Simulation summary

At the DFT (r2SCAN) level, Mo5Al (space group C2/m) shows a bulk modulus of 235 GPa.

At the r2SCAN+SOC level, a substitutional Nb impurity at the Ta site in TaCuGa2 (space group #123) (1 out of 8) (remark: doubtful: it includes the strain energy of another functional's geometry) shows a substitution energy of -0.50 eV.